DFT results

- freestanding HfO2 membrane with (001) faces and 6 cation layers, derived from the monoclinic P21/c polymorph, 2×1 cell, bare, doped with 1 Si for Hf per 53 Å² cell, dopants in the second cation layer: one-shot HSE06 on r2SCAN+rVV10 orbitals and geometries (remark: the same calculation in r2SCAN+rVV10 missed its lab check) segregation energy relative to the film center (negative = favorable) -0.541 eV per Si
- second transition state for Si–O bond cleavage in SiF3-OSi(OH)3 (SiO2 cluster model) by HCl in aqueous solution, 3 further explicit waters, etchant at 1 mol/L, its parts already together, associative path; at this point: H transfer: B3LYP-D4/C-PCM Si–O distance to the leaving group 1.831 Å, modulus of the imaginary frequency ω_i 510 cm⁻¹
- cyclopentadienyl (Cp) adlayer on Pt(111), surface cell area 1.29 nm²: rev-vdW-DF2 work function at a coverage of 3.1 per nm² 3.54 eV, mean Bader charge per adsorbate at 3.1 per nm² -0.09 e
- Ta impurity at the Σ5 (210)[001] symmetric tilt grain boundary in face-centered cubic Ir, one solute per 0.83 nm² of boundary area: DFT-r2SCAN (remark: this method missed its lab check) solute binding energy at the most stable site relative to a substitutional site in bulk Ir, negative if bound -0.18 eV
- low-density amorphous structure of InGaZnO4 at 5.24 grams per cubic centimetre, O atom (bonded to 2 In and 1 Ga; 3.00 Å from the defect) at interstitial H (charge -1; as H on metal; nearest metals Zn at 1.6 Å, Zn at 2.6 Å, Ga at 2.7 Å, Zn at 3.1 Å and In at 3.1 Å): LAK on r2SCAN geometries (remark: such values missed their lab check; a learned potential made the glass; usually not the lowest form at this charge) ¹⁷O NMR quadrupolar coupling parameter C_Q 5.05 MHz
- a-Ga2O3, O atom (bonded to 3 Ga; 3.36 Å from the defect) at an O vacancy holding one H (charge -1; as H on metal; the missing O was bonded to 4 Ga; nearest metals Ga at 1.9 Å, Ga at 2.1 Å, Ga at 2.2 Å, Ga at 2.3 Å and Ga at 3.2 Å): LAK on r2SCAN geometries (remark: such values missed their lab check; a learned potential made the glass; metals trap two of the electrons, and in HSE06 such forms are almost never as stable as charge +1) ¹⁷O NMR quadrupolar coupling parameter C_Q 5.20 MHz
- YAl3N4 (Cm, No. 8), Ni_Y center, ordered structure, atoms exchanged with the bulk elements: r2SCAN with HSE06 band edges (remark: not checked against measurements) formation energy ΔE_f with the Fermi level at the center of the bandgap 3.25 eV, equilibrium charge state for a mid-gap Fermi level 0.00 e
- CHC(ads) on Co(0001): RPBE//rev-vdW-DF2 (remark: the same calculation in rev-vdW-DF2 missed its lab check) formation energy ΔE_f with respect to gaseous CH4 and H2 3.20 eV